Calculated properties

HSE06 hybrid DFT gives the orthorhombic Ni5 V1 (100) surface (space group Cmmm) (3.5 Å thick) (remark: doubtful: it includes the strain energy of another functional's geometry) a surface energy γ of 2.48 J m-2.
r²SCAN+D3(BJ) gives a neutral Rb interstitial (Rb_i) in tetragonal O8 Rb1 (space group P4/mmm) (36 atoms/cell) a maximum atomic displacement in the host lattice of 0.141 Å.
DFT-LDA gives a neutral Nb-on-Ta antisite in TaNbRu5Co (space group P4/mmm) (32-atom cell, from the pure elements) (remark: doubtful: it includes the strain energy of another functional's geometry) a formation energy of 0.27 eV.
HSE06 hybrid DFT predicts that the (100) surface of RhPt2Zn (space group I4/mmm) (7.7 Å film) (remark: doubtful: it includes the strain energy of another functional's geometry) has a surface energy γ of 2.00 J m-2.
DFT (PBEsol) predicts that a Pb substitutional on Ru (Pb_Ru) in CsCl-type RuSi (12.5% Pb substitution) has a density of states within about 0.4 eV of the Fermi energy of 0.603 states/eV per atom.
PET-OMat-S (machine-learned potential) gives Sr2ZnAl3 (space group Cm) an atomic volume of 24.8 Å³/atom.
r²SCAN+rVV10 gives a sheet of Hf3TiSe8 (space group R-3m) (2 layers) a conduction band minimum below the vacuum level of 5.33 eV.
HSE12 predicts that the trigonal Co4 Fe1 Ni1 (11-20) surface (space group P3m1) (7.4 Å thick) (remark: doubtful: the run may have ended in a false, metastable or unconverged electronic or spin state) has a maximum spin magnetic moment on a single atom of 3.406 Bohr magnetons.
HSE06 hybrid DFT predicts that the (100) surface of CoPd3Ni4 (space group I4/mmm) (5.5 Å film) (remark: doubtful: the cells may be in different spin or electronic states, so their differences needn't come from the stated change) has a work function φ of 4.39 eV.
r²SCAN+rVV10 gives a neutral V vacancy in VNi (space group P4/nmm) (32-atom cell) a density of states within about 0.4 eV of the Fermi energy of 0.883 states/eV per atom.
WC gives Ag substituting for Mg in SrMg4Y3 (space group P4/mmm) (1 in 16) a density of states within about 0.4 eV of the Fermi energy of 1.009 states/eV per atom.
r2SCAN meta-GGA predicts that the tetragonal Al4 In1 P1 Sb4 (100) surface (space group I-4) (14.4 Å thick) has a surface energy γ of 1.02 J m-2.
AM05 gives tetragonal Nb1 Ti9 Zn2 (space group P4/mmm) a density of states within about 0.4 eV of the Fermi energy of 1.352 states/eV per atom.
SG4 gives tetragonal Ag8 Rh1 (space group I4/mmm) a density of states within about 0.4 eV of the Fermi energy of 0.496 states/eV per atom.
r2SCAN meta-GGA gives a Sb substitutional on Bi (Sb_Bi) in rhombohedral Bi2 Sr3 (space group R-3) (substituted fraction x = 1/12) a cell length a of 9.922 Å, a c lattice constant of 21.29 Å, an average distance from the dopant site to its 8 nearest neighbors of 3.485 Å and a relative change in mean atomic volume of -0.412 %.
DFT (PBEsol) gives orthorhombic Ag2 Fe1 S3 Se1 Sn1 (space group Pmn21) (remark: not the ground state) an atomic volume of 22.7 Å³/atom.